Simulation summary

A Sr substitutional on Ag in α-AgGaO2 was studied in hybrid DFT (HSE06) (remark: further charges may be stable), where its ε(+/0) − Ev equals 1.98 eV and its donor ionization energy (+/0) equals 0.04 eV.